Simulation summary

* tetragonal Hf3 Ir2 Mn1 (P4/mmm): r2SCAN absorption cross section per unit volume of a small sphere in water from 400 to 700 nm 11 μm²/μm³, absorption cross section per unit volume of a small sphere in water from 700 to 1350 nm 6.1 μm²/μm³
* Ti6MoGa (P-6m2): r2SCAN ε_1 at 633 nm -5.3, dielectric loss factor ε″ at 633 nm wavelength 25
* SrRu4Sn6 (I-42m): r2SCAN reflectivity at 450 nm 50 %, reflectivity at 550 nm 45 %, reflectivity at 633 nm 43 %, reflectivity at 650 nm 42 %
* monoclinic Ca1 O8 P2 Ti1 (C2/c): r2SCAN Bader volume averaged over Ca sites 12.5 Å^3, Bader volume averaged over Ti sites 6.7 Å^3, Bader volume averaged over P sites 2.8 Å^3, Bader volume averaged over O sites 15.1 Å^3